Calculated properties

Task: estimate the HSE result for H₄MnO₂Cl₂ (C2/m, no. 12) (+3% uniaxial strain along [001], other dimensions held) (remark: not the ground state).
Answer: highest spin moment of any atom 4.599 μB

Q: What does PBEsol+U give for CrBaLi₂O₄ (I4̄2m, no. 121) (spins up-up-down-down)?
A: The highest spin moment of any atom is 1.537 μB and the energy relative to the ferromagnetically initialized state is -0.453 meV per Cr atom.